Simulation summary

HSE06+D3(BJ) gives In$_4$Se$_3$S (space group R3m, #160) (-0.5% uniaxial strain along [11-20]) a minimum optical phonon frequency ω$_{min}$ at the Γ point (imaginary modes negative) of 22.51 cm⁻¹.
PET-OMat-S (machine-learned potential) predicts that Ga$_2$AlAsSb$_2$ (space group P3m1, #156) (+2.25% uniaxial strain along [0001]) has a minimum optical phonon frequency ω$_{min}$ at the Γ point (imaginary modes negative) of 44.86 cm⁻¹.
PET-OMat-S (machine-learned potential) predicts that CuCNS (space group P63mc) has a minimum optical phonon frequency ω$_{min}$ at the Γ point (imaginary modes negative) of 40.16 cm⁻¹, an orientation-averaged phonon thermal conductivity at 300 K of 3.225 W m-1 K-1, a lattice thermal conductivity κ$_⊥$ (normal to c) at 300 K of 2.901 W m-1 K-1, a c-axis lattice thermal conductivity at 300 K of 3.871 W m-1 K-1 and a lattice thermal conductivity (κ$_{xx}$ + κ$_{yy}$ + κ$_{zz}$)/3 at 300 K with one isotope per element of 3.233 W m-1 K-1.
HSE06 hybrid DFT predicts that CaMn$_2$As$_2$ (space group P$\bar{3}$m1, #164) (+2% biaxial strain in the (0001) plane) (remark: not the ground state) has a minimum optical phonon frequency ω$_{min}$ at the Γ point (imaginary modes negative) of 91.71 cm⁻¹.
r2SCAN meta-GGA gives BaIrPdO$_6$ (space group P312, #149) (-2.4% biaxial strain in the (0001) plane, other dimensions held) a minimum optical phonon frequency ω$_{min}$ at the Γ point (imaginary modes negative) of 95.06 cm⁻¹.
r2SCAN meta-GGA predicts that CdZn$_3$Se$_3$Te (space group R3m, #160) (on the lattice of MgZn3Se3Te) has a minimum optical phonon frequency ω$_{min}$ at the Γ point (imaginary modes negative) of 29.83 cm⁻¹.
HSE06 hybrid DFT predicts that rhombohedral KZn2BO3Cl2 (space group R32) (-0.75% biaxial strain parallel to (0001)) has a minimum optical phonon frequency ω$_{min}$ at the Γ point (imaginary modes negative) of 45.08 cm⁻¹.
SevenNet-l3i5 (machine-learned potential) gives Pt$_5$ZnSe (space group P4/mmm, #123) a minimum optical phonon frequency ω$_{min}$ at the Γ point (imaginary modes negative) of 65.04 cm⁻¹.